First-principles data

H_fcc/Ru(0001) at θ_H = 1, surface Ru atom (bonded to 3 H and 9 Ru, and to C of the adsorbate; 0.2 Å above the adsorbate-free surface's top heavy atom) beside intact adsorbed CH3, adsorbed at an areal density of 0.99/nm²
functional: r2SCAN+rVV10
remark: at best metastable, as a reacted form is lower
shortest bond length Ru-H: 1.80 Å
longest bond length Ru-H: 1.81 Å
shortest bond length Ru-Ru: 2.73 Å
longest bond length Ru-Ru: 2.79 Å
bond length Ru-C (to the adsorbate): 2.21 Å